Q: What does r2SCAN meta-GGA give for the (100) Fe₃CoAl₄ surface in P4/mmm?
A: The surface formation energy is 2.17 J/m2.

Task: estimate the r2SCAN meta-GGA result for the (103) surface of NiPd2Pt2 in I4/mmm.
Answer: surface formation energy 1.87 J/m2

Q: What does r2SCAN+rVV10 give for the (211) chalcopyrite In₀.₅Al₀.₅As surface?
A: The surface formation energy is 0.99 J/m2.

Task: estimate the r2SCAN meta-GGA result for the (101̄2) CrAs surface in P6₃/mmc.
Answer: surface formation energy 1.21 J/m2

Task: estimate the r2SCAN meta-GGA result for the (013) TiTa₂WP₄ surface in Pmm2.
Answer: surface formation energy 2.19 J/m2

Q: What does r2SCAN meta-GGA give for the (0001) surface of Ba2Mg2Pd3Ag12 in R-3m?
A: The surface formation energy is 0.86 J/m2.

Task: estimate the r2SCAN meta-GGA result for the (312) surface of MnFe6Si in Pm-3.
Answer: surface formation energy 2.12 J/m2

Q: What does r2SCAN meta-GGA give for the (101̄1) (NH₄)₆Rb₃Mg₇Ru₂F₂₇ surface in R3̄ (remark: perhaps lowered by a distortion)?
A: The surface formation energy is 0.80 J/m2.

Q: What does r2SCAN meta-GGA give for the (001) BaAu₄In₄ surface in P4₂/nmc?
A: The surface formation energy is 0.73 J/m2.

Q: What does r2SCAN+rVV10 give for the (010) Sr₁₆Ge₃As₂Te₇ surface in P1?
A: The surface formation energy is 0.61 J/m2.

Task: estimate the r2SCAN meta-GGA result for the (010) Lu₁₂Zr₁₁PO₄₁N surface in Cm.
Answer: surface formation energy 1.33 J/m2

Q: What does r2SCAN meta-GGA give for the (310) surface of HfTi4N in C2/c?
A: The surface formation energy is 2.34 J/m2.

Q: What does r2SCAN+U give for the (102) surface of Cu2Al2O5 in Pna21 (remark: may be polar)?
A: The surface formation energy is 1.44 J/m2.

Q: What does r2SCAN meta-GGA give for the (010) surface of CsNaBa2Hg2Te2Se2F2 in C2/m (remark: may be polar)?
A: The surface formation energy is 0.66 J/m2.

Q: What does r2SCAN meta-GGA give for the (0001) MgTiO₂ surface in P6̄m2 (remark: may be polar)?
A: The surface formation energy is 2.15 J/m2.

Task: estimate the r2SCAN meta-GGA result for the (110) surface of Co8ZnAl7 in Pm-3m.
Answer: surface formation energy 2.32 J/m2